DFT results

| Formula | Symmetry | Functional | Result |
|---|---|---|---|
| WRu3 | I4/mmm | r²SCAN | average Bader charge of W 0.87 e; average Bader charge of Ru -0.29 e |
| In$_2$Au$_3$Pd$_2$ | C2/m, monoclinic | r²SCAN | average Bader charge of Pd -0.24 e; average Bader charge of Au -0.41 e; average Bader charge of In 0.85 e |
| PdMn$_4$Ti$_5$ | P4/mmm, tetragonal | r²SCAN | average Bader charge of Ti 1.17 e; average Bader charge of Mn -1.14 e; average Bader charge of Pd -1.29 e |
| Pd$_3$Zr$_2$Mg | P$\bar{3}$m1, trigonal | r²SCAN | average Bader charge of Mg 1.57 e; average Bader charge of Zr 1.62 e; average Bader charge of Pd -1.60 e |
| CaZn3Sn4O12 | Im-3 | r²SCAN | average Bader charge of Ca 1.63 e; average Bader charge of Zn 1.35 e; average Bader charge of Sn 2.60 e; average Bader charge of O -1.34 e |
| K3NpTi2O8 | P-3m1 | r2SCAN+U | average Bader charge of K 0.86 e; average Bader charge of Np 2.76 e; average Bader charge of Ti 2.22 e; average Bader charge of O -1.22 e |
| Ca3Au4Zn2Sn2 | P-3m1 | r²SCAN | average Bader charge of Ca 1.43 e; average Bader charge of Au -1.27 e; average Bader charge of Zn -0.04 e; average Bader charge of Sn 0.44 e |
| Al$_8$Cr$_4$Tb | I4/mmm, tetragonal | r²SCAN | average Bader charge of Tb 1.46 e; average Bader charge of Cr -0.51 e; average Bader charge of Al 0.07 e |
| AuCuCoLa$_2$ | Cmcm, orthorhombic | r²SCAN | average Bader charge of La 1.40 e; average Bader charge of Co -0.84 e; average Bader charge of Cu -0.51 e; average Bader charge of Au -1.45 e |
| CrPt9Ga2 | P4/mmm | r²SCAN | average Bader charge of Cr 1.21 e; average Bader charge of Pt -0.35 e; average Bader charge of Ga 0.99 e |
| Al$_3$La$_6$Se$_{14}$ | P3, trigonal | r2SCAN+rVV10 | average Bader charge of La 1.86 e; average Bader charge of Al 2.21 e; average Bader charge of Se -1.27 e |
| Li3Tb2DyS6 | C2/m | r²SCAN | average Bader charge of Li 0.91 e; average Bader charge of Tb 1.94 e; average Bader charge of Dy 1.95 e; average Bader charge of S -1.43 e |
| AgSrGe$_2$ | Pnma, orthorhombic | r²SCAN | average Bader charge of Sr 1.40 e; average Bader charge of Ag -0.24 e; average Bader charge of Ge -0.58 e |
| CuPd$_3$Ge$_2$ | Ibam, orthorhombic | r²SCAN | average Bader charge of Pd -0.24 e; average Bader charge of Cu 0.14 e; average Bader charge of Ge 0.30 e |
| MgCu$_3$K$_4$F$_{12}$ | Cmmm, orthorhombic | r2SCAN+U | average Bader charge of K 0.89 e; average Bader charge of Cu 1.46 e; average Bader charge of Mg 1.79 e; average Bader charge of F -0.81 e |
| InAuHg$_2$S$_4$ | I$\bar{4}$2m, tetragonal | r2SCAN+rVV10 | average Bader charge of Hg 0.58 e; average Bader charge of Au 0.19 e; average Bader charge of In 1.32 e; average Bader charge of S -0.67 e |
| HfCr6Ge6 | Amm2 | r²SCAN | average Bader charge of Hf 1.57 e; average Bader charge of Cr 0.48 e; average Bader charge of Ge -0.75 e |
| HfNa$_6$F$_{12}$ | P$\bar{1}$, triclinic | r²SCAN | average Bader charge of Na 0.91 e; average Bader charge of Hf 2.90 e; average Bader charge of F -0.70 e |
| Sn$_3$Ni$_{12}$Te | P4/mmm, tetragonal | r²SCAN | average Bader charge of Ni -0.15 e; average Bader charge of Sn 0.57 e; average Bader charge of Te 0.04 e |
| Ag$_2$Mg$_2$La | I4/mmm, tetragonal | r²SCAN | average Bader charge of La 1.50 e; average Bader charge of Mg 1.32 e; average Bader charge of Ag -2.07 e |
| Zn$_5$Au$_4$Cu$_2$ | P2/m, monoclinic | r²SCAN | average Bader charge of Cu 0.17 e; average Bader charge of Au -0.66 e; average Bader charge of Zn 0.46 e |
| VNb$_3$Ti | P2$_1$/m, monoclinic | r²SCAN | average Bader charge of Ti 0.84 e; average Bader charge of Nb -0.28 e; average Bader charge of V 0.00 e |
| ScHgNaCl$_6$ | P$\bar{3}$1c, trigonal | r2SCAN+rVV10 | average Bader charge of Na 0.89 e; average Bader charge of Hg 0.98 e; average Bader charge of Sc 2.03 e; average Bader charge of Cl -0.65 e |
| Al$_3$Ni$_{12}$Nb | P4/mmm, tetragonal | r²SCAN | average Bader charge of Nb 1.28 e; average Bader charge of Ni -0.61 e; average Bader charge of Al 2.01 e |